Compound  Symmetry  System  Theory  Remark  Result
Sc6GeS5 (010)  C2/m, no. 12  film 11.0 angstroms in thickness  DFT-PBEsol  -  γ_surf 1.17 J/m^2
YScN2  C2, no. 5  -  DFT-r2SCAN  -  theoretical largest energy gap near the Fermi level 0.464 eV; theoretical HOMO-LUMO gap 0.464 eV
SrRh2SiAs  I4mm, no. 107  neutral Si monovacancy, 25-atom supercell  DFT-r2SCAN  -  average outward displacement of the defect's nearest neighbors 0.100 angstrom; largest atomic shift in the host crystal 0.109 angstrom
Ag5Al  -  (11-20) film, about 9 Å thick ({110} on the underlying cubic axes), with Cd for the outermost Ag  DFT-HSE06  -  theoretical electronic band gap 0.00 eV
CaLaNiCu (010)  Amm2, no. 38  film 3.9 angstroms in thickness  DFT-PBEsol  doubtful  near-Fermi-level density of states (DOS, window half-width ≈ 0.2 eV) 0.801 states/eV per atom
CuAu-type NbIr  -  Y-on-Ir substitution, substitution level 1/16  DFT-r2SCAN  doubtful  substitution energy 2.42 eV
LaMnSi  P4/nmm, no. 129  neutral La on the Mn site, 24 atoms per supercell, pure elements as reference  MACE-MPA-0 (machine-learned potential)  -  defect formation enthalpy ΔHf 2.43 eV
SrLaZn2Si2  P-3m1  (11-20) surface, 8.4 Å film  HISS  -  work function Φ 3.17 eV
Ag2Cu3  P4/nmm, no. 129  -  DFT-PBEsol  -  atomic volume 13.5 Å³/atom
MgPb2SSe2 (010)  Imm2, no. 44  film 11.8 angstroms in thickness  DFT-HSE06  -  electron affinity 3.07 eV
Sn2CdTeS2  Cmcm, no. 63  -  DFT-PBEsol  -  formation energy -0.35 eV/atom
CaLaPdAu  F-43m, no. 216  -  DFT-r2SCAN  -  near-Fermi-level density of states (DOS, window half-width ≈ 0.2 eV) 0.585 states/eV per atom; average Fermi velocity 5.849 10⁵ m/s
Zr3GeO8  I-42m  W substituting for Ge, 1 in 4  DFT-r2SCAN  -  a-axis lattice constant 5.035 angstrom; cell parameter along the c axis 10.47 angstrom; ⟨dNN⟩ (dopant site, 4-fold coordination) 1.937 angstrom; volume change per atom 0.572 %
Na2Cu2ZrS4  C2/m  (010) surface, 5.5 Å film  AM05  -  electron affinity 3.09 eV
MoRu2Ni2  Fmm2, no. 42  -  DFT-PBEsol  -  near-Fermi-level density of states (DOS, window half-width ≈ 0.4 eV) 1.227 states/eV per atom; Voigt–Reuss–Hill shear modulus 119.4 GPa; Hill-averaged Young's modulus 313.7 GPa; Poisson's ratio (Voigt–Reuss–Hill average) 0.313; longitudinal sound speed in the polycrystalline material 6.331 km s⁻¹; vt (polycrystal) 3.300 km s⁻¹
TiAg4  I4/m  -  DFT-r2SCAN  -  formation energy 0.06 eV/atom